Calculated properties

Q: What does DFT (PBEsol) give for niobium diarsenide (C2/m) (C2 starting geometry)?
A: The B_0 is 139 GPa.

Q: What does PET-MAD-S 1.6 (machine-learned potential) give for tantalum aluminum sulfide (Ta3Al2S6) (R32)?
A: The B_0 is 67 GPa.

Task: estimate the PET-MAD-S 1.6 (machine-learned potential) result for MgCu3 (Pmmn).
Answer: B_0 93 GPa

Q: What does DFT (PBEsol) give for niobium cobalt germanide (NbCo4Ge3) (I4/mmm)?
A: The B_0 is 204 GPa.

Q: What does PET-OMAD-S (machine-learned potential) give for the Mg-Ag-Cd compound Mg2Ag3Cd3 (P-6m2)?
A: The B_0 is 73 GPa.

Q: What does DFT (PBEsol) give for magnesium silver gallium selenide (MgAgGaSe3) (Cm)?
A: The B_0 is 55 GPa.

Q: What does MACE-MPA-0 (machine-learned potential) give for Sb3AuO6 (P2/m)?
A: The B_0 is 82 GPa.

Q: What does PET-OMat-S (machine-learned potential) give for potassium barium antimonide (KBaSb) (P-62m)?
A: The B_0 is 22 GPa.

Q: What does SevenNet-l3i5 (machine-learned potential) give for Zr4N2SbS (P-6m2) (remark: doubtful: it relaxed to a cell whose proportions differ from the given one's by over 8%)?
A: The B_0 is 166 GPa.

Task: estimate the PET-MAD-S 1.6+D3(BJ) (machine-learned potential) result for In2Ga4Te5Se (Cm).
Answer: B_0 25 GPa

Q: What does PET-OMat-S (machine-learned potential) give for the Ca-Au compound CaAu2 (P6/mmm)?
A: The B_0 is 56 GPa.

Task: estimate the PET-MAD-S 1.6 (machine-learned potential) result for beryllium silver tin selenide (BeAg2SnSe4) (I-42m).
Answer: B_0 53 GPa

Q: What does PET-OMat-S (machine-learned potential) give for Ca2RhZnO6 (C2/m)?
A: The B_0 is 127 GPa.

Task: estimate the MACE-MPA-0 (machine-learned potential) result for LaLuSbBi (R3m).
Answer: B_0 52 GPa

Task: estimate the MACE-MPA-0 (machine-learned potential) result for CoNi3Ag4 (R3m).
Answer: B_0 123 GPa

Q: What does DFT (PBEsol) give for Sc2SnN (P63/mmc)?
A: The B_0 is 117 GPa.

Task: estimate the rVV10 result for C7H4BrNS (P2_1).
Answer: B_0 13 GPa

Task: estimate the DFT (PBEsol) result for neptunium nitride (P6_3mc) (remark: doubtful).
Answer: B_0 140 GPa

Task: estimate the DFT (r2SCAN) result for Mg4Sb2N (I4/mmm).
Answer: B_0 68 GPa

Task: estimate the PET-OMat-S (machine-learned potential) result for Sn3Si4Ge7 (R3m) (ordered, space group R3m, 29% unlike pairs).
Answer: B_0 56 GPa

Task: estimate the DFT (PBEsol) result for LiLa2AuO2S2 (P-4m2).
Answer: B_0 82 GPa

Task: estimate the PET-OMat-S (machine-learned potential) result for niobium vanadium molybdenum carbide (Nb3VMoC5) (Cm).
Answer: B_0 284 GPa

Task: estimate the MACE-MPA-0 (machine-learned potential) result for Zr3PtNiCuAl3 (P-6).
Answer: B_0 130 GPa

Q: What does SevenNet-0 (machine-learned potential) give for the Ir-Cu-Al compound Ir2CuAl4 (R-3m)?
A: The B_0 is 174 GPa.

Task: estimate the MACE-MPA-0 (machine-learned potential) result for the Au-Cu-Ni-Ga compound Au2Cu3NiGa2 (Amm2) (cell parameters taken from Au2Cu3NiSn2).
Answer: B_0 49 GPa

Task: estimate the PET-OMat-S (machine-learned potential) result for CrRuIrGa (R3m).
Answer: B_0 233 GPa

Task: estimate the hybrid DFT (HSE06) result for CsAlS2 (C2/c) (on the lattice of CsAlSe2).
Answer: B_0 9 GPa

Q: What does EAM (force field) give for Mo4Co3Pt3 (P3m1)?
A: The B_0 is 177 GPa.

Task: estimate the PET-MAD-S 1.6 (machine-learned potential) result for the Zr-Ag-Al compound ZrAgAl (Imma).
Answer: B_0 110 GPa

Q: What does PET-MAD-S 1.6 (machine-learned potential) give for CsAg2CdF5 (Immm)?
A: The B_0 is 57 GPa.

Q: What does DFT-LDA give for the Be-Ti-Ir-Al compound BeTiIrAl (F-43m)?
A: The B_0 is 200 GPa.

Task: estimate the DFT (PBEsol) result for scandium silver bismuth sulfide (ScAg2BiS4) (P2/m).
Answer: B_0 78 GPa